{"formula": "Pt single adatom on one-layer MoS2, 1.5% biaxial stretch", "xc": "r2SCAN+rVV10", "remark": "this method missed its lab check on metal adatoms", "adsorption energy referenced to the isolated gas-phase atom (negative if bound) [eV]": -3.218}
{"formula": "a single Re adatom on bare RuAl(110)", "xc": "r2SCAN+rVV10", "remark": "this method missed its lab check on metal adatoms; the slab's magnetism may be an artefact", "adsorption energy referenced to the isolated gas-phase atom (negative if bound) [eV]": -5.640}
{"formula": "one Bi adatom on a bare (001)-oriented surface of the tetragonal W2N polymorph with the β-Mo2N crystal structure", "xc": "RPBE", "remark": "the same calculation in r2SCAN+rVV10 missed its lab check on metal adatoms; the surface is metastable, as it has a lower form", "adsorption energy referenced to the isolated gas-phase atom (negative if bound) [eV]": -3.765}
{"formula": "isolated tantalum adatom on the (111) surface of platinum subjected to 1.5% tensile biaxial strain", "xc": "r2SCAN+rVV10", "remark": "this method missed its lab check on metal adatoms; the slab's magnetism may be an artefact", "adsorption energy referenced to the isolated gas-phase atom (negative if bound) [eV]": -8.514}
{"formula": "a single Ru adatom on two layers of pseudomorphic Cu on W(110)", "xc": "r2SCAN+rVV10", "remark": "this method missed its lab check on metal adatoms; a lower site may have been missed; the adatom is metastable, as it's lower once it enters or rearranges the surface; the adatom is partly embedded, or the surface buckles under it; functionals disagree on its spin; the added element's arrangement is assumed", "adsorption energy referenced to the isolated gas-phase atom (negative if bound) [eV]": -4.977}
{"formula": "a single Ta adatom on bare MgO(100)", "xc": "r2SCAN+rVV10", "remark": "this method missed its lab check on metal adatoms; functionals disagree on its spin", "adsorption energy referenced to the isolated gas-phase atom (negative if bound) [eV]": -1.940}
{"formula": "Au monomer on Mo(211)", "xc": "GGA-PBEsol", "remark": "the same calculation in r2SCAN+rVV10 missed its lab check on metal adatoms", "adsorption energy referenced to the isolated gas-phase atom (negative if bound) [eV]": -4.467}
{"formula": "single Na adatom supported on a WS2 monolayer sheet", "xc": "HSE06+D3(BJ)//r2SCAN+rVV10", "remark": "the same calculation in r2SCAN+rVV10 missed its lab check on metal adatoms", "adsorption energy referenced to the isolated gas-phase atom (negative if bound) [eV]": -0.984}
{"formula": "isolated W adatom on Cu(111) with 25% Au in the top layer", "xc": "RPBE", "remark": "the same calculation in r2SCAN+rVV10 missed its lab check on metal adatoms; the added element's arrangement is assumed", "adsorption energy referenced to the isolated gas-phase atom (negative if bound) [eV]": -2.590}
{"formula": "single Ga atom adsorbed on monolayer 1T-SnS2", "xc": "rev-vdW-DF2", "remark": "the same calculation in r2SCAN+rVV10 missed its lab check on metal adatoms", "adsorption energy referenced to the isolated gas-phase atom (negative if bound) [eV]": -2.559}
{"formula": "single Al atom adsorbed on the pristine β-Si3N4(0001) surface", "xc": "rev-vdW-DF2", "remark": "the same calculation in r2SCAN+rVV10 missed its lab check on metal adatoms; it lies within the top layers, so is no ordinary adatom; the surface is metastable, as it has a lower form", "adsorption energy referenced to the isolated gas-phase atom (negative if bound) [eV]": -4.490}
{"formula": "one adsorbed Ni atom on an V(110) substrate", "xc": "RPBE", "remark": "the same calculation in r2SCAN+rVV10 missed its lab check on metal adatoms; the slab's magnetism may be an artefact", "adsorption energy referenced to the isolated gas-phase atom (negative if bound) [eV]": -4.378}
{"formula": "Fe monomer on Ir(100)", "xc": "GGA-PBEsol", "remark": "the same calculation in r2SCAN+rVV10 missed its lab check on metal adatoms", "adsorption energy referenced to the isolated gas-phase atom (negative if bound) [eV]": -5.842}
{"formula": "single indium adatom on the silicon (100)-(2×1) surface with one chlorine atom bonded to every dimer atom", "xc": "GGA-PBEsol", "remark": "the same calculation in r2SCAN+rVV10 missed its lab check on metal adatoms", "adsorption energy referenced to the isolated gas-phase atom (negative if bound) [eV]": -2.012}
{"formula": "a single Zr adatom on Hf(0001)", "xc": "r2SCAN+rVV10", "remark": "this method missed its lab check on metal adatoms; the slab's magnetism may be an artefact", "adsorption energy referenced to the isolated gas-phase atom (negative if bound) [eV]": -4.936}
{"formula": "Au monomer on Rh(111)", "xc": "RPBE", "remark": "the same calculation in r2SCAN+rVV10 missed its lab check on metal adatoms", "adsorption energy referenced to the isolated gas-phase atom (negative if bound) [eV]": -2.445}
{"formula": "single vanadium adatom on a bare GaN(10-10) surface", "xc": "HSE06+D3(BJ)//r2SCAN+rVV10", "remark": "the same calculation in r2SCAN+rVV10 missed its lab check on metal adatoms; the adatom is metastable, as it's lower once it enters or rearranges the surface; functionals disagree on its spin", "adsorption energy referenced to the isolated gas-phase atom (negative if bound) [eV]": -3.233}
{"formula": "single In adatom supported on a WSe2 monolayer sheet", "xc": "r2SCAN+rVV10", "remark": "this method missed its lab check on metal adatoms", "adsorption energy referenced to the isolated gas-phase atom (negative if bound) [eV]": -0.912}
{"formula": "Sn monomer on Au(100)", "xc": "r2SCAN+rVV10", "remark": "this method missed its lab check on metal adatoms", "adsorption energy referenced to the isolated gas-phase atom (negative if bound) [eV]": -4.368}
{"formula": "single Co atom adsorbed on Ag(111) at a biaxial strain of −3%", "xc": "RPBE", "remark": "the same calculation in r2SCAN+rVV10 missed its lab check on metal adatoms", "adsorption energy referenced to the isolated gas-phase atom (negative if bound) [eV]": -1.760}
{"formula": "Sb monomer on Nb(110)", "xc": "RPBE", "remark": "not checked against measurements", "adsorption energy referenced to the isolated gas-phase atom (negative if bound) [eV]": -3.870}
{"formula": "single Cl atom adsorbed on monolayer 1T-PtSe2", "xc": "rev-vdW-DF2", "remark": "not checked against measurements", "adsorption energy referenced to the isolated gas-phase atom (negative if bound) [eV]": -1.449}
{"formula": "a single W adatom on Ti(0001) under 1.5% of biaxial tension", "xc": "RPBE", "remark": "the same calculation in r2SCAN+rVV10 missed its lab check on metal adatoms; functionals disagree on its spin", "adsorption energy referenced to the isolated gas-phase atom (negative if bound) [eV]": -5.372}
{"formula": "lone Y adatom on bare anatase TiO2(101)", "xc": "GGA-PBEsol", "remark": "the same calculation in r2SCAN+rVV10 missed its lab check on metal adatoms; the adatom is metastable, as it's lower once it enters or rearranges the surface", "adsorption energy referenced to the isolated gas-phase atom (negative if bound) [eV]": -6.604}